{"formula": "gaseous ZnEt(OSiH3)", "case": "name: ethyl(siloxo)zinc", "xc": "G0W0@ωB97X-D3(BJ)//ωB97X-D3(BJ)", "remark": "not checked against measurements", "binding energy of occupied level 14, counted from the highest, with levels of like energy grouped [eV]": 20.4, "binding energy of occupied level 15, counted from the highest, with levels of like energy grouped [eV]": 24.1, "binding energy of occupied level 16, counted from the highest, with levels of like energy grouped [eV]": 29.2}
{"formula": "gaseous GaH2(OSiMe3)", "case": "name: dihydrido(trimethylsiloxo)gallium", "xc": "G0W0@ωB97X-D3(BJ)//ωB97X-D3(BJ)", "remark": "not checked against measurements", "binding energy of occupied level 14, counted from the highest, with levels of like energy grouped [eV]": 29.5}
{"formula": "gaseous Mg(iPr-amd)2", "case": "name: bis(N,N'-diisopropylacetamidinato)magnesium", "xc": "G0W0@ωB97X-D3(BJ)//ωB97X-D3(BJ)", "remark": "not checked against measurements", "binding energy of occupied level 14, counted from the highest, with levels of like energy grouped [eV]": 14.4, "binding energy of occupied level 15, counted from the highest, with levels of like energy grouped [eV]": 15.0, "binding energy of occupied level 16, counted from the highest, with levels of like energy grouped [eV]": 15.7, "binding energy of occupied level 17, counted from the highest, with levels of like energy grouped [eV]": 16.4, "binding energy of occupied level 18, counted from the highest, with levels of like energy grouped [eV]": 17.0, "binding energy of occupied level 19, counted from the highest, with levels of like energy grouped [eV]": 18.5}
{"formula": "gaseous MgCl(NHtBu)", "case": "name: (tert-butylamido)chloromagnesium", "xc": "G0W0@ωB97X-D3(BJ)//ωB97X-D3(BJ)", "remark": "not checked against measurements", "binding energy of occupied level 14, counted from the highest, with levels of like energy grouped [eV]": 22.4, "binding energy of occupied level 15, counted from the highest, with levels of like energy grouped [eV]": 22.9, "binding energy of occupied level 16, counted from the highest, with levels of like energy grouped [eV]": 23.7, "binding energy of occupied level 17, counted from the highest, with levels of like energy grouped [eV]": 23.8, "binding energy of occupied level 18, counted from the highest, with levels of like energy grouped [eV]": 27.0}
{"formula": "gaseous InMe3(py)", "case": "name: trimethyl(pyridine)indium", "xc": "G0W0@ωB97X-D3(BJ)//ωB97X-D3(BJ)", "remark": "not checked against measurements", "binding energy of occupied level 14, counted from the highest, with levels of like energy grouped [eV]": 20.5, "binding energy of occupied level 15, counted from the highest, with levels of like energy grouped [eV]": 20.9, "binding energy of occupied level 16, counted from the highest, with levels of like energy grouped [eV]": 21.2, "binding energy of occupied level 17, counted from the highest, with levels of like energy grouped [eV]": 21.4, "binding energy of occupied level 18, counted from the highest, with levels of like energy grouped [eV]": 22.4, "binding energy of occupied level 19, counted from the highest, with levels of like energy grouped [eV]": 22.7}
{"formula": "gaseous AlMe3(PMe3)", "case": "name: trimethyl(trimethylphosphine)aluminium", "xc": "G0W0@ωB97X-D3(BJ)//ωB97X-D3(BJ)", "remark": "not checked against measurements", "binding energy of occupied level 14, counted from the highest, with levels of like energy grouped [eV]": 23.2, "binding energy of occupied level 15, counted from the highest, with levels of like energy grouped [eV]": 25.0}
{"formula": "gaseous ZnCl(iPr-amd)", "case": "name: chloro(N,N'-diisopropylacetamidinato)zinc", "xc": "G0W0@ωB97X-D3(BJ)//ωB97X-D3(BJ)", "remark": "not checked against measurements", "binding energy of occupied level 14, counted from the highest, with levels of like energy grouped [eV]": 14.9, "binding energy of occupied level 15, counted from the highest, with levels of like energy grouped [eV]": 15.4, "binding energy of occupied level 16, counted from the highest, with levels of like energy grouped [eV]": 15.6, "binding energy of occupied level 17, counted from the highest, with levels of like energy grouped [eV]": 15.9, "binding energy of occupied level 18, counted from the highest, with levels of like energy grouped [eV]": 16.7, "binding energy of occupied level 19, counted from the highest, with levels of like energy grouped [eV]": 16.7}
{"formula": "gaseous GaMe3(thf)", "case": "name: trimethyl(tetrahydrofuran)gallium", "xc": "G0W0@ωB97X-D3(BJ)//ωB97X-D3(BJ)", "remark": "not checked against measurements", "binding energy of occupied level 14, counted from the highest, with levels of like energy grouped [eV]": 21.0, "binding energy of occupied level 15, counted from the highest, with levels of like energy grouped [eV]": 21.4, "binding energy of occupied level 16, counted from the highest, with levels of like energy grouped [eV]": 24.3, "binding energy of occupied level 17, counted from the highest, with levels of like energy grouped [eV]": 24.5, "binding energy of occupied level 18, counted from the highest, with levels of like energy grouped [eV]": 25.7, "binding energy of occupied level 19, counted from the highest, with levels of like energy grouped [eV]": 32.7}